| compound | space group | theory | bulk resistivity at room temperature [μΩ-cm] |
|---|---|---|---|
| TaNb4C4 | I4/m | r²SCAN | 35.3 |
| La2Pt3Si5 | Ibam | r²SCAN | 44.2 |
| Sc3As2Se | Immm | r²SCAN | 16.9 |
| Zr4N5 | C2/m | r²SCAN | 90.7 |
| Li4MgGa | P6/mmm | r²SCAN | 16.7 |
| YMg9Ag3 | C2/m | r²SCAN | 16.4 |
| aluminium diboride (AlB2) | P6/mmm | GGA-PBEsol | 3.6 |
| ZrNb3C4 | R-3m | r²SCAN | 35.0 |